{"formula": "FrGdPo₂", "sg": "R3̄m", "xc": "r2SCAN+rVV10", "dNN(Gd–Po) [Å]": 3.21, "dNN(Fr–Po) [Å]": 3.91}
{"formula": "Rb₂NaGaAs₂", "sg": "Ibam", "xc": "r2SCAN+rVV10", "dNN(Ga–As) [Å]": 2.55, "dNN(Na–As) [Å]": 2.95, "dNN(Rb–As) [Å]": 3.41}
{"formula": "Gd₂Rh₅B₄", "sg": "Fmmm", "xc": "r2SCAN", "dNN(Rh–B) [Å]": 2.11, "dNN(Gd–B) [Å]": 2.96}
{"formula": "Pb₂(Se₂)(SeH)₂", "sg": "P1", "xc": "r2SCAN+rVV10", "dNN(H–Se) [Å]": 1.47, "smallest selenium–selenium separation d_min [Å]": 2.38, "dNN(Pb–Se) [Å]": 2.87}
{"formula": "ScIBr2", "sg": "C2/m", "xc": "r2SCAN+rVV10", "dNN(Sc–Br) [Å]": 2.65, "dNN(Sc–I) [Å]": 2.88}
{"formula": "Ti₄CoAu", "sg": "P4/mmm", "xc": "r2SCAN", "dNN(Ti–Co) [Å]": 2.59, "smallest titanium–titanium separation d_min [Å]": 2.81, "dNN(Ti–Au) [Å]": 2.85}
{"formula": "Sr₃Pd₃In₈", "sg": "Immm", "xc": "r2SCAN", "dNN(Pd–In) [Å]": 2.74, "dNN(Sr–Pd) [Å]": 3.24, "dNN(Sr–In) [Å]": 3.40}
{"formula": "Mg3Rh2Cd3", "sg": "P-62m", "xc": "r2SCAN", "dNN(Mg–Rh) [Å]": 2.69, "dNN(Rh–Cd) [Å]": 2.84}
{"formula": "LaPdPtSb₂", "sg": "P4/nmm", "xc": "r2SCAN", "dNN(Pt–Sb) [Å]": 2.62, "dNN(Pd–Sb) [Å]": 2.70, "dNN(La–Pd) [Å]": 3.44}
{"formula": "Y₃BiTe₂", "sg": "Immm", "xc": "r2SCAN+rVV10", "dNN(Y–Te) [Å]": 3.09, "dNN(Y–Bi) [Å]": 3.10}
{"formula": "CaLa₃Pd₁₂", "sg": "P4/mmm", "xc": "r2SCAN", "dNN(Ca–Pd) [Å]": 2.91, "smallest palladium–palladium separation d_min [Å]": 2.91, "dNN(La–Pd) [Å]": 2.93}
{"formula": "La₂Pd₃CuGa₄", "sg": "P4̄m2", "xc": "r2SCAN", "dNN(Pd–Ga) [Å]": 2.50, "dNN(Cu–Ga) [Å]": 2.51, "dNN(La–Pd) [Å]": 3.31}
{"formula": "ZrFe₄Ge₆", "sg": "I4̄2m", "xc": "r2SCAN", "dNN(Fe–Ge) [Å]": 2.27, "dNN(Zr–Fe) [Å]": 2.92}
{"formula": "Ag₈BSe₆", "sg": "Pmn2₁", "xc": "r2SCAN", "dNN(B–Se) [Å]": 2.06, "dNN(Ag–Se) [Å]": 2.57}
{"formula": "C₁₃H₁₄O₃S", "sg": "P1̄", "xc": "r2SCAN+rVV10", "dNN(H–O) [Å]": 1.01, "dNN(C–H) [Å]": 1.08, "dNN(C–O) [Å]": 1.23, "smallest carbon–carbon separation d_min [Å]": 1.37, "dNN(C–S) [Å]": 1.74}
{"formula": "HfIrGe", "sg": "P6̄2m", "xc": "r2SCAN", "dNN(Ir–Ge) [Å]": 2.50, "dNN(Hf–Ge) [Å]": 2.78}
{"formula": "Cs2HgMnBr6", "sg": "Fm-3m", "xc": "r2SCAN+U+rVV10", "dNN(Mn–Br) [Å]": 2.67, "dNN(Hg–Br) [Å]": 2.79, "dNN(Cs–Br) [Å]": 3.86}
{"formula": "Na8P2S", "sg": "C2/m", "xc": "r2SCAN", "dNN(Na–S) [Å]": 2.74, "dNN(Na–P) [Å]": 2.86}
{"formula": "RbK₅Cl₆", "sg": "C2/m", "xc": "r2SCAN+rVV10", "dNN(K–Cl) [Å]": 3.07, "dNN(Rb–Cl) [Å]": 3.21}
{"formula": "ZrFeSi₂", "sg": "Pnma", "xc": "r2SCAN", "dNN(Fe–Si) [Å]": 2.26, "dNN(Zr–Si) [Å]": 2.72}
{"formula": "GaCr₃N₂", "sg": "Cmcm", "xc": "r2SCAN", "dNN(Cr–N) [Å]": 2.01, "dNN(Ga–Cr) [Å]": 2.64}
{"formula": "BaFe(PO4)(OH)", "sg": "P212121", "xc": "r2SCAN+U", "dNN(H–O) [Å]": 0.96, "dNN(P–O) [Å]": 1.54, "dNN(Fe–O) [Å]": 1.96, "dNN(Ba–O) [Å]": 2.68}
{"formula": "NaLiFeCl₄", "sg": "Imma", "xc": "r2SCAN+U", "dNN(Fe–Cl) [Å]": 2.34, "dNN(Li–Cl) [Å]": 2.58, "dNN(Na–Cl) [Å]": 2.72}
{"formula": "Sr₈Ag₃Au₂", "sg": "Cmmm", "xc": "r2SCAN", "dNN(Sr–Au) [Å]": 3.31, "dNN(Sr–Ag) [Å]": 3.33}